Calculated properties

Calculations on a neutral Si-on-Sn antisite defect (Si_Sn) (next to 2 Ge and 2 Si) in ordered Si0.5Ge0.3Sn0.2 (space group Cm) (30-atom simulation cell) with SCAN yield a theoretical widest gap near the Fermi level of 0.398 eV and a theoretical gap between filled and empty levels of 0.398 eV.